First-principles data

Crystal, Symmetry, Functional, Result
RbK₂UF₆, "R3, #146", r²SCAN+U shifted to the HSE06 gap, calculated absorption threshold measured from the band-gap energy 1.77 eV; absorption threshold for vertical transitions at α = 10 μm⁻¹ 3.85 eV; 589 nm absorption coefficient due to k-conserving transitions 0.24 per μm; maximum theoretical PV efficiency for a 0.5-micrometer-thick absorber (direct absorption only) 6.3 %
Na₄ThW₄O₁₆, "I4₁/a, #88", r2SCAN meta-GGA, bulk modulus B0 46 GPa
Bi₂FePd₃O₈, "P-1, #2", r²SCAN+U, plasma frequency 2.11 eV; root-mean-square Fermi velocity 3.02 ×10⁵ m/s; resistivity–mean free path product (ρλ) 44.8 ×10⁻¹⁶ Ω m²; lowest plasma frequency ωp 0.69 eV; maximum plasma frequency 3.48 eV; resistivity scaling figure of merit ρλ for the best axis 20.0 ×10⁻¹⁶ Ω m²
Ca₅Cu₂Ag, "I4/mcm, #140", r2SCAN meta-GGA, number of interstitial electrons per formula unit 0.03